{"formula": "monoclinic Rb2K2OsO4", "sg": "C2/m", "xc": "r2SCAN", "density [g/cm³]": 4.63, "cohesive energy [eV/atom]": 3.96}